DFT results

* orthorhombic ordered InSe0.75S0.25 (space group Imm2), neutral S on the Se site (site 1 of 3), 32-site supercell, all Δμ = 0 relative to the elemental phases: r²SCAN+rVV10 defect formation energy -0.19 eV
* hexagonal BaFe2H6 (space group P6/mmm): PBEsol (remark: without LO-TO splitting) top optical phonon 1354 cm⁻¹
* Ga3AlPAs3 (space group P3m1), (11-20) surface, 5.9 Å film: r²SCAN surface energy 0.74 J/m²
* SrAg6F8 (space group R-3): HSE06 theoretical widest gap near the Fermi level 2.301 eV, theoretical gap between filled and empty levels 2.301 eV
* cubic Rb2ZrBr6(111) (space group Fm-3m), slab thickness = 6.1 Å: HISS theoretical smallest direct gap 4.674 eV
* hexagonal Ti2RhPtGa2 (space group P-6m2), neutral Ti-site vacancy, 36 atoms/cell: OFR2 density of states within about 0.4 eV of the Fermi level 0.657 states/eV per atom
* Ti2Pd3Te8Se2 (space group P3m1), Zr substituting for Ti (next to 3 Se and 3 Te), 1 in 6: rVV10 substitution energy -0.77 eV
* monoclinic SrSiAs2O8 (space group C2/m): r²SCAN (remark: doubtful) hole mass (harmonic mean over directions) 1.997 m_e
* YbCu4Cd (space group F-43m), neutral Cd vacancy, 24-atom cell, from the pure elements: rMS-RPBEl (remark: doubtful: it includes the strain energy of another functional's geometry) defect formation energy 1.35 eV
* tetragonal CuSn4 (space group P4/nbm): r²SCAN+SOC density of states within about 0.2 eV of the Fermi level 0.412 states/eV per atom
* tetragonal Sc3Zn2Ga (space group P4/mmm), neutral H interstitial, 24 atoms/cell: BEEF-vdW density of states within about 0.4 eV of the Fermi level 0.689 states/eV per atom
* trigonal Mg4CdZn3O8 (space group P3m1), neutral Zn on the Mg site (site 4 of 4), 48-site supercell, all Δμ = 0 relative to the elemental phases: HSE06 (remark: doubtful: it includes the strain energy of another functional's geometry) defect formation energy 2.30 eV
* Mo3S2Se4, 2D sheet: EV93 (remark: doubtful) electron affinity 3.27 eV
* T′-phase lanthanum cuprate, Lu substituting for La, 1 out of 10: r²SCAN+D3(BJ)-ATM+SOC density of states within about 0.4 eV of the Fermi level 0.141 states/eV per atom
* Hg7Se2Te5 (space group Cm), neutral Hg vacancy (site 7 of 7), 42-atom cell, from the pure elements: r²SCAN+rVV10 defect formation energy 1.49 eV
* trigonal RbMnVCl6(11-20) (space group P312), slab thickness = 9.5 Å: r²SCAN largest spin moment on one atom 4.568 μB
* In3N2P (space group Cc), neutral P interstitial, 36-atom cell, from the pure elements: r²SCAN+D3(BJ) defect formation energy 2.90 eV
* KNa2P (space group Fm-3m), (110) surface, 5.1 Å film: vdW-DF-cx (remark: doubtful: it includes the strain energy of another functional's geometry) surface energy 0.37 J/m²
* monoclinic Au4Sn2Bi3(110) (space group C2/m), slab thickness = 7.9 Å: r²SCAN density of states within about 0.2 eV of the Fermi level 0.332 states/eV per atom
* tetragonal HfTaC2(100) (space group P4/nmm), slab thickness = 9.6 Å: HSE06 density of states within about 0.2 eV of the Fermi level 0.294 states/eV per atom
* orthorhombic V3SiC (space group Pnma): r²SCAN volume 11.4 Å³ per atom
* tetragonal InGa2As2Sb (space group I-4m2): HSE06 theoretical band gap 0.43 eV
* orthorhombic HMgOF (space group Pmn21): SevenNet-0+D3(BJ) (machine-learned potential) bulk modulus 87 GPa
* hexagonal W2Fe3P (space group P63/mmc), neutral P-site vacancy, 36 atoms/cell: r²SCAN mean outward shift of the defect site's first shell of neighbours -0.087 Å, largest shift of a host atom 0.101 Å
* Au2Cu (space group I4/mmm), Ni substituting for Au, 1 in 18: r²SCAN (remark: doubtful: the cells may differ in a second way, such as a distortion that only some of them made, so their differences needn't come from the stated change) lattice constant a 2.830 Å, lattice constant c 11.46 Å
* monoclinic ordered Sn0.75Si0.25O2 (space group P2/m): PBEsol static permittivity 18.5
* Nb2CuC MAX phase(11-20), slab thickness = 4.7 Å: HSE06 (remark: doubtful: it includes the strain energy of another functional's geometry) surface energy 2.46 J/m²
* hexagonal Ti5Pt3 (space group P63/mcm), neutral Pt on the Ti site (15-fold site), 32 atoms/cell: rVV10 density of states within about 0.4 eV of the Fermi level 1.175 states/eV per atom
* Rh4InSn6 (space group I-42m): PBEsol density of states within about 0.4 eV of the Fermi level 0.379 states/eV per atom, shear modulus (Hill average) 46.52 GPa, Young's modulus (Hill average) 123.1 GPa, elastic constant C11 190.9 GPa, elastic constant C12 63.89 GPa, elastic constant C13 83.48 GPa
* Sc4STe5 (space group C2/m): HSE03 density of states within about 0.2 eV of the Fermi level 0.119 states/eV per atom
* trigonal Cd6STe5 (space group P3m1), Ag substituting for Cd (site 4 of 6), 1 out of 18: HSE06 (remark: doubtful) theoretical widest gap near the Fermi level 0.944 eV, net spin moment of the cell 0.000 μB, largest spin moment on one atom 0.000 μB
* tetragonal BaCa2Mg(110) (space group P4/mmm), slab thickness = 5.5 Å: PBEsol density of states within about 0.2 eV of the Fermi level 1.393 states/eV per atom